Computed values

formula & symmetry & case & method & remark & result \\
\hline
RuHf$_{4}$ & I4/m & - & PBEsol+DMFT & - & largest local d moment surviving at long times in the paramagnet 0.082 μB; maximum instantaneous local moment of a d shell 1.468 μB; mass enhancement factor 1.019 \\
VNbTiN$_{3}$ & Cm & - & PBEsol+DMFT & - & largest local d moment surviving at long times in the paramagnet 0.302 μB; maximum instantaneous local moment of a d shell 1.707 μB; mass enhancement factor 1.282 \\
PdTeSe & P3m1 & - & PBEsol+DMFT & - & largest local d moment surviving at long times in the paramagnet 0.033 μB; maximum instantaneous local moment of a d shell 0.873 μB; mass enhancement factor 1.025 \\
Mo$_{2}$CaO$_{5}$ & P2$_{1}$/m & -1.5% (100) biaxial strain & PBEsol+DMFT & - & largest local d moment surviving at long times in the paramagnet 0.117 μB; maximum instantaneous local moment of a d shell 1.603 μB; mass enhancement factor 1.094 \\
In$_{3}$Ni$_{2}$CuMg$_{3}$ & P$\bar{6}$2m & - & PBEsol+DMFT & - & largest local d moment surviving at long times in the paramagnet 0.031 μB; maximum instantaneous local moment of a d shell 0.923 μB; mass enhancement factor 1.130 \\
Co$_{4}$Mn & I4/m & - & PBEsol+DMFT & - & largest local d moment surviving at long times in the paramagnet 1.514 μB; maximum instantaneous local moment of a d shell 2.517 μB; mass enhancement factor 2.094 \\
NiO$_{2}$F & C222$_{1}$ & - & PBEsol+DMFT & - & largest local d moment surviving at long times in the paramagnet 1.093 μB; maximum instantaneous local moment of a d shell 1.564 μB; mass enhancement factor 5.785 \\
TiCo2In & Fm-3m & on the lattice of HfCo2In & PBEsol+DMFT & - & largest local d moment surviving at long times in the paramagnet 0.576 μB; maximum instantaneous local moment of a d shell 1.603 μB; mass enhancement factor 2.244 \\
MnBa$_{2}$TeO$_{6}$ & Fm$\bar{3}$m & +1.5% biaxial strain in (001), no Poisson relaxation & PBEsol+DMFT & not the ground state & largest local d moment surviving at long times in the paramagnet 4.820 μB; maximum instantaneous local moment of a d shell 4.838 μB \\
V$_{2}$ZrS$_{4}$Se$_{2}$ & P$\bar{3}$m1 & -1.5% (0001) biaxial strain & PBEsol+DMFT & - & largest local d moment surviving at long times in the paramagnet 0.793 μB; maximum instantaneous local moment of a d shell 1.941 μB; mass enhancement factor 1.755 \\
Nb$_{3}$Au$_{2}$ & I4/mmm & P = 3 GPa & PBEsol+DMFT & - & largest local d moment surviving at long times in the paramagnet 0.293 μB; maximum instantaneous local moment of a d shell 1.764 μB; mass enhancement factor 1.200 \\
Ni$_{3}$ZrB & Pm$\bar{3}$m & - & PBEsol+DMFT & - & largest local d moment surviving at long times in the paramagnet 0.100 μB; maximum instantaneous local moment of a d shell 1.037 μB; mass enhancement factor 1.273 \\